Calculated properties

When Zn$_{3}$Ta [P6$_{3}$/mmc, No. 194] is calculated with PBEsol, the elastic tensor component C$_{33}$ is 276.1 GPa, the elastic tensor component C$_{44}$ is 69.03 GPa, the Poisson's ratio from the Hill-averaged bulk and shear moduli is 0.275, the longitudinal acoustic velocity (polycrystalline average) is 4.815 km s⁻¹, the v$_{t}$ (polycrystal) is 2.684 km s⁻¹ and the Θ$_{D}$ (elastic) is 365.2 K.